First-principles data

| formula | space group | system | method | remark | result | lab value |
|---|---|---|---|---|---|---|
| NbW3S8 | P-6m2, no. 187 | +2.4% biaxial (0001) strain at constant perpendicular cell length | PBE+D3(BJ) | doubtful: the average over energy may be far from the value at the Fermi level itself, and can even change the other way | electronic DOS in a window of about ±0.4 eV centered on the Fermi energy 0.192 states/eV per atom | - |
| InSbTe3 | P-1, no. 2 | - | vdW-DF-cx | - | electronic DOS in a window of about ±0.4 eV centered on the Fermi energy 0.293 states/eV per atom | - |
| MnFeAs | P4/nmm | - | LDA | - | electronic DOS in a window of about ±0.4 eV centered on the Fermi energy 0.899 states/eV per atom; largest atomic spin magnetic moment 2.826 μB | ordered moment 3.6 μB (tetragonal, for Mn, 290 K) |
| Lu2CoAl8 | P4/mmm, no. 123 | external pressure of 12 GPa | PBEsol | - | electronic DOS in a window of about ±0.4 eV centered on the Fermi energy 0.289 states/eV per atom | - |
| IrCS4 | P21/c | +1.5% uniaxial strain along [100], other dimensions held | PBE | - | electronic DOS in a window of about ±0.4 eV centered on the Fermi energy 0.138 states/eV per atom | - |
| Ta2W3MoN6 | Amm2, no. 38 | - | PBEsol | - | electronic DOS in a window of about ±0.4 eV centered on the Fermi energy 0.447 states/eV per atom | - |
| Pt2AlCu9 | P4/mmm, no. 123 | - | PBEsol | - | electronic DOS in a window of about ±0.4 eV centered on the Fermi energy 0.314 states/eV per atom | - |
| TiTaSi2 | Pmm2, no. 25 | external pressure of 2.5 GPa | r2SCAN | - | electronic DOS in a window of about ±0.4 eV centered on the Fermi energy 0.482 states/eV per atom | - |